Formula & System & Theory & Remark & Result \\
\hline
amorphous SiO2 & reaction Si-O + CH3OH → Si-OCH3 + H-O of one molecule with one Si-O bond, at one 1.63 Å bond picked as typical, with the attacked Si bonded to 4 O, and the leaving O to 2 Si at an angle of 126° to the bond & r2SCAN on r2SCAN+rVV10 geometries & barely checked against measurements; a learned potential made the glass; probably about 0.2 eV too low, to judge by coupled cluster on molecules; the highest of 2 saddles & relative TS energy ΔETS (w.r.t. the gas-phase reactant and guest-free glass) 1.70 eV; barrier to reaction from the molecule's energetically most favourable state beside the bond 1.19 eV \\
a-InZnO (In:Zn = 1:3) & Zn atom (bonded to 5 O at 1.96 to 2.32 Å), defect-free, quenched sample 4 & r2SCAN & such values missed their lab check; a learned potential made the glass & QCC C_Q for Zn-67 -23.0 MHz; asymmetry ηQ of the quadrupole coupling tensor 0.63 \\